DFT results

compound & space group & functional & result \\
\hline
Ta₂Zn₃Al & P6₃/mmc, No. 194 & r2SCAN & interband ε2 (0.5 eV) 42; interband ε2 (0.75 eV) 40; interband ε2 (1 eV) 31; interband ε2 (1.25 eV) 25; interband ε2 (1.5 eV) 25; interband ε2 (2 eV) 19 \\
Nb₄C₃P & P6₃/mmc, No. 194 & r2SCAN & states at the Fermi level 0.24 per eV per atom \\
Ce2Ni5B4 & C2/m & r2SCAN & net magnetic moment 0.00 μB/atom \\
Ti3TaRh4 & Pmma & r2SCAN & volume 15.1 Å³/atom \\
MoIrGa & I4mm, No. 107 & r2SCAN & states at the Fermi level per eV per atom of its element (Mo 4d) 1.22; states at the Fermi level per eV per atom of its element (Ir 5d) 0.46; states at the Fermi level per eV per atom of its element (Ga 4s) 0.037; states at the Fermi level per eV per atom of its element (Ga 4p) 0.18 \\
BaMgPt₂Ga₂ & P-3m1, No. 164 & r2SCAN & interband ε2 (0.5 eV) 42; interband ε2 (0.75 eV) 20; interband ε2 (1 eV) 20; interband ε2 (1.25 eV) 15; interband ε2 (1.5 eV) 15; interband ε2 (2 eV) 11 \\
TaCu3Po2Se2 & Cmm2 & r2SCAN+rVV10 & volume 24.7 Å³/atom \\
ZrTeS & Pm, No. 6 & r2SCAN+rVV10 & permittivity at 633 nm (ε1) 7.9; permittivity at 633 nm (ε2) 9.6 \\